Simulation summary

formula, space group, system, functional, remark, result, experiment
Tl₂BiSbTe₄, P1̄, "cadmium replacing thallium, 1-in-8 replacement", PW91, doubtful: it includes the strain energy of another functional's geometry, substitutional energy 0.83 eV, -
Cd₃HgSTe₂Se, Cm, -, Stillinger-Weber (force field), -, G_VRH 22.82 GPa; aggregate Young's modulus Y (VRH) 59.14 GPa; highest Γ-point phonon frequency of the simulation cell 335.7 cm⁻¹; Cd₃HgSTe₃–Cd₃HgSSe₃ mixing energy (R3m endmembers as reference) 8.046 meV per atom; Poisson's ratio from the Hill-averaged bulk and shear moduli 0.296; longitudinal sound velocity vl (polycrystalline) 3.542 km s⁻¹, -
HfSiO4, I41/amd, -, PBE, -, lattice parameter a 6.621 angstrom; lattice parameter c 6.006 angstrom; calculated density 6.826 g/cm3; mean NN distance 1.720 angstrom; average distance between Si and its 4 nearest neighbours 1.639 angstrom, "a = 6.573 Å (zircon type (hafnon), synthetic), density 7 g/cm³ (tetragonal, 298 K)"
GeSiO4, P21, "F substituting for O (site 1 of 4), 1 in 16", PBEsol, -, calculated widest DOS gap near the Fermi level EF 1.774 eV; calculated HOMO-LUMO gap 0.698 eV, -
chalcopyrite copper indium selenide(110) slab, I4̄2d, film thickness 4.1 Å, PBEsol, -, mean NN distance 2.425 angstrom; slab thickness between the outermost nuclei 2.713 angstrom; shortest interatomic contact 2.323 angstrom, -
ordered GaP₀.₅As₀.₅(100) slab, Pmn2₁, film thickness 5.9 Å, HSE06@PBE, -, CBM depth below vacuum 4.71 eV, -
dilithium oxide(111) slab, Fm3̄m, film thickness 10.6 Å, HSE06@PBE, -, valence band maximum below the vacuum level 5.21 eV, -
LaNiBN, P4/nmm, -, PBEsol, -, lattice parameter a 3.705 angstrom; lattice parameter c 7.369 angstrom; calculated density 7.303 g/cm3; mean NN distance 1.880 angstrom; shortest interatomic contact 1.448 angstrom, a = 3.72 Å (tetragonal)
MoReS₄, Pmmn, "freestanding sheet, 1L nanosheet", PBE+D3(BJ), -, energy of cleavage 0.59 J/m2, -
TiMoC₂(112̄0) slab, R3̄m, film thickness 9.1 Å, PBEsol, -, work function φ 4.15 eV, -
ZrTi₂N₃, Immm, "manganese replacing titanium, x_Mn = 10%", r2SCAN, -, lattice parameter a 3.092 angstrom; cell length b 4.389 angstrom; lattice parameter c 9.297 angstrom; average nearest-neighbor distance at the 6-coordinate dopant site 2.232 angstrom; change in cell volume per atom 0.543 %, -
β-iron monoboride(001) slab, Pnma, film thickness 7.9 Å, PBE, doubtful: it includes the strain energy of another functional's geometry, surface energy per unit area 2.63 J/m2, -
ordered Ga₀.₄Al₀.₆P, Cm, "neutral vacant phosphorus site (site 1 of 5), relative to the pure elements, supercell of 30 atoms", LDA, doubtful: it includes the strain energy of another functional's geometry, E_form 3.92 eV, -
Mo₂WSe₃Te₃, -, freestanding sheet, Stillinger-Weber (force field), -, highest Γ-point phonon frequency of the simulation cell 371.4 cm⁻¹, -
ordered In₀.₅Ga₀.₅Se, Cm, "freestanding sheet, 1L nanosheet", PBE+D3(BJ), -, directionally averaged hole effective mass (harmonic mean) 3.594 mₑ, -
Sb2SSeTe, R3m, under -1.5% of biaxial strain in the (0001) plane, LDA, -, calculated widest DOS gap near the Fermi level EF 0.329 eV; calculated HOMO-LUMO gap 0.329 eV, -
lithium gallium diselenide(112̄0) slab, R3m, film thickness 4.1 Å, PBE, -, surface energy per unit area 0.17 J/m2, -
Cu₃AsSe₄, I4̄2m, "magnesium replacing copper (site 1 of 2), 1-in-12 replacement", MACE-MPA-0 (machine-learned potential), -, substitutional energy -1.64 eV, -
Hf₂ZrS₃Se₃, P3m1, -, rev-vdW-DF2, -, lattice parameter a 3.684 angstrom; lattice parameter c 17.99 angstrom, -
TaMoO4, P21/c, "(001) surface, 7.4 Å film", PBEsol, -, density of states N(E) averaged over approximately EF ± 0.2 eV 0.331 states/eV per atom, -
InGaO₃, Pna2₁, -, PBE+D3(BJ), -, calculated band gap 1.44 eV, "InGaO3 (β-Ga2O3 type, C2/m): band gap 3.3 eV (approximate)"
YSn3, Pm-3m, "(111) surface, 5.3 Å film", PBEsol, doubtful, density of states N(E) averaged over approximately EF ± 0.2 eV 0.507 states/eV per atom, -
Ru₂Co₃Si₅, P4/mmm, "neutral antisite cobalt on the silicon sublattice (site 3 of 3), relative to the pure elements, supercell of 40 atoms", r2SCAN, doubtful: it includes the strain energy of another functional's geometry, E_form -0.41 eV, -
TaW(010) slab, Cmmm, film thickness 18.5 Å, RPBE, doubtful: it includes the strain energy of another functional's geometry, surface energy per unit area 2.55 J/m2, -